Computed values

Experimentally, Au2S (Pn-3m) has a density of 11 g/cm³ (cubic, 298 K). r2SCAN meta-GGA gives Au₂S (Pn3̄m, No. 224) a density of 9.62 g/cm³, an energy above competing phases of -28 meV/atom and a cohesive energy of 3.38 eV/atom.